Computed values

With PBEsol on HSE06 geometries, we obtain for substitutional O on the N site complexed with a B-on-N antisite defect in h-BN [P63/mmc] (at the measured lattice, charge 0, spin 1/2, about C1 symmetry, nucleus: N with 3 B at 1.44 to 1.45 Å, 3.27 Å from the atom with the most spin, the lower in isotropic coupling's size of 2 such) an isotropic part of the nitrogen-14 hyperfine tensor of 2.82 MHz, a ¹⁴N dipolar HFCC A_dip (A∥ = A_iso + 2A_dip) of 0.76 MHz, a ¹⁴N nuclear quadrupole coupling constant of 0.14 MHz and a spin density integrated over the atom's Voronoi cell of 0.016 electrons.
Calculations on N on O's site in amorphous Ga-Zn oxide (Ga:Zn = 1:2) (at an O site originally bonded to Ga at 1.89 Å, Ga at 1.95 Å, Zn at 2.09 Å, Zn at 2.15 Å, Fermi level at the conduction band minimum, against ½N2 and ½O2) with DFT (r2SCAN) (remark: a learned potential made the glass; not checked against measurements, and a related check on crystals missed; a single hole may be bound too weakly; one site in one model; may include the glass's own relaxation) yield a formation energy in charge state 0 of 4.11 eV.
Calculations on a Ga atom (bonded to 5 O at 1.86 to 2.14 Å) in amorphous oxide of In and Ga in the atomic ratio 1:2 (sample 5, generated by quenching, no defect introduced) with DFT (r2SCAN) (remark: such values missed their lab check; a learned potential made the glass; the sign means little, as η is near 1) yield a nuclear quadrupole coupling constant C_Q of ⁷¹Ga of 20.6 MHz and a quadrupolar asymmetry parameter ηQ of 0.92.
With PBE0-D3(BJ)//ωB97X-D3(BJ), we obtain for the reactant complex of the gas-phase ligand exchange AlH(CH3CH(CH3)O)(CH3) + AlH3 → AlH2(CH3CH(CH3)O) + AlH2(CH3) (S = 0) (remark: not checked against measurements) an enthalpy minus the summed enthalpies of the isolated reactants, all at 298 K of -195.0 kJ/mol.
With r2SCAN+rVV10//rev-vdW-DF2, we obtain for Ti(C6H6) adsorbed on Si/Ti-terminated Ti5Si3(0001) (remark: the same calculation in rev-vdW-DF2 missed its lab check; run without spin, with rev-vdW-DF2's change with spin added; the program warned about an electronic state) a formation energy E_f with respect to solid titanium and gaseous CH4 and H2 of 4.79 eV.
With r2SCAN with HSE06 band edges + a polaron self-interaction correction, we obtain for substitutional Cd on the Al site in Al8SbAs7 [F-43m] (ordered alloy, 16e site, 3 As + 1 Sb neighbours at a mean 2.49 Å) (remark: may be too deep; this method missed its lab check) a trap level Et − Ev (-1/0) of 0.58 eV and a trap depth Ec − Et (-1/0) of 1.07 eV.
Calculations on the reaction Ru(EtCp)(dmpd)* → Ru(dmpd)* + (EtCp)* on Ru(0001) precovered with 7.5 CO per nm² (1.59 nm² cell, dmpd: 2,4-dimethylpentadienyl) with harmonic transition-state theory on rev-vdW-DF2 (remark: this method missed its lab check on clean surfaces' barriers; a lower path may have been missed; any barrier to entering the layer is left out; the saddle is mainly another motion than the bond's breaking; may be too fast, as any rise to the separated fragments isn't counted) yield a log₁₀ of the reaction probability per gas-surface collision at 300 °C, without blocking by the layer of 0.0.
Calculations on the wet-etch step in which HF in water breaks the Si-O bond of the SiO2 cluster model Si(OH)F2-OSiH3 (explicit solvation by 2 further H2O, 1 mol dm⁻³ etchant, by an associative mechanism) with PBE0-D3(BJ)/SMD//B3LYP-D4 (remark: this method missed its lab check) yield a G(reactant complex) − G(separated reactants) at 25 °C of 15.0 kJ/mol, a first transition-state free energy with respect to infinitely separated reactants (silicon–fluorine bond formation and hydrogen transfer, 25 °C) of 38.6 kJ/mol, a Gibbs free energy of the first intermediate (adduct) relative to the separated reactants at 25 °C of 19.5 kJ/mol, a ΔG of the second intermediate vs. separated reactants (adduct, 25 °C) of 30.0 kJ/mol, a G_rel of the 3rd TS (Si-O bond-breaking step, T = 25 °C, zero at isolated reactants) of 38.8 kJ/mol and a Gibbs energy ΔG of the post-reactive complex relative to the reactants at infinite separation (25 °C) of 29.7 kJ/mol.